Computed values

DFT (PBEsol) run on rhombohedral ZnBiAsSe [R3m, No. 160] finished: lowest optical phonon at the zone centre (negative if imaginary) = 27.88 cm⁻¹
PET-MAD-S 1.6 (machine-learned potential) run on Li2MgCl2Br2 [Cmmm] finished: lowest optical phonon at the zone centre (negative if imaginary) = 76.66 cm⁻¹
r2SCAN meta-GGA run on orthorhombic PdInSn [Ima2, No. 46] finished: lowest optical phonon at the zone centre (negative if imaginary) = 73.70 cm⁻¹
DFT (PBEsol) run on rhombohedral Hg2Zn3SSe4 [R3m, No. 160], under biaxial strain of +2.4% in the (11-20) plane finished: lowest optical phonon at the zone centre (negative if imaginary) = 21.33 cm⁻¹
r2SCAN meta-GGA run on rhombohedral Tl3BiSe3 [R3m, No. 160] finished: lowest optical phonon at the zone centre (negative if imaginary) = 28.92 cm⁻¹
r2SCAN meta-GGA run on rhombohedral CdHfN2 [R-3m, No. 166], lattice parameters set to MgHfN2 values finished: lowest optical phonon at the zone centre (negative if imaginary) = 104.2 cm⁻¹
r2SCAN meta-GGA run on rhombohedral Al4C3 [R-3m, No. 166], -2.4% uniaxial strain parallel to [11-20] finished: lowest optical phonon at the zone centre (negative if imaginary) = 176.0 cm⁻¹, mean lattice thermal conductivity at 300 K = 30.37 W/(m K), lattice thermal conductivity across the c axis at 300 K = 31.79 W/(m K), lattice thermal conductivity along the c axis at 300 K = 27.53 W/(m K), mean lattice thermal conductivity at 300 K with a single isotope of each element = 30.43 W/(m K)
r2SCAN meta-GGA run on orthorhombic ZrGe [Cmcm, No. 63], under biaxial strain of +1.5% in the (001) plane finished: lowest optical phonon at the zone centre (negative if imaginary) = 95.80 cm⁻¹